Simulation summary

| formula | space group | theory | result |
|---|---|---|---|
| CuCd$_2$GaS$_4$ | Cm | r2SCAN | average vibrational frequency of the copper atoms 99 cm^-1; average vibrational frequency of the cadmium atoms 102 cm^-1; average vibrational frequency of the gallium atoms 164 cm^-1; average vibrational frequency of the sulfur atoms 257 cm^-1 |
| La$_4$MnOSe$_6$ | P6$_3$mc | r2SCAN | average vibrational frequency of the lanthanum atoms 106 cm^-1; average vibrational frequency of the manganese atoms 124 cm^-1; average vibrational frequency of the oxygen atoms 330 cm^-1; average vibrational frequency of the selenium atoms 127 cm^-1 |
| SrMgSi | Pnma | r2SCAN | average vibrational frequency of the strontium atoms 108 cm^-1; average vibrational frequency of the magnesium atoms 211 cm^-1; average vibrational frequency of the silicon atoms 214 cm^-1 |
| Cs3AuO | P63/mmc | r2SCAN+rVV10 | average vibrational frequency of the cesium atoms 62 cm^-1; average vibrational frequency of the gold atoms 30 cm^-1; average vibrational frequency of the oxygen atoms 235 cm^-1 |
| BaSnO$_2$ | P2$_1$/c | r2SCAN | average vibrational frequency of the barium atoms 89 cm^-1; average vibrational frequency of the tin atoms 148 cm^-1; average vibrational frequency of the oxygen atoms 325 cm^-1 |
| PtCr$_2$O$_6$ | Pnnm | r2SCAN+U | average vibrational frequency of the platinum atoms 203 cm^-1; average vibrational frequency of the chromium atoms 308 cm^-1; average vibrational frequency of the oxygen atoms 482 cm^-1 |
| BiZnO3 | R3 | r2SCAN | average vibrational frequency of the bismuth atoms 126 cm^-1; average vibrational frequency of the zinc atoms 153 cm^-1; average vibrational frequency of the oxygen atoms 364 cm^-1 |
| Sc$_2$VO$_4$(AsO$_4$) | I$\bar{4}$m2 | r2SCAN | average vibrational frequency of the scandium atoms 251 cm^-1; average vibrational frequency of the vanadium atoms 432 cm^-1; average vibrational frequency of the arsenic atoms 337 cm^-1; average vibrational frequency of the oxygen atoms 451 cm^-1 |